Computed values

## Ag2AsK2PRb2 in Pm
DFT (LDA) results
energy relative to the composition-weighted average of RbKAgP and RbKAgAs in their P21/m forms: 0.611 meV per atom